Simulation summary

TM run on Al3CuFe2 (P4/mmm) finished: net moment = 0.0 μB/atom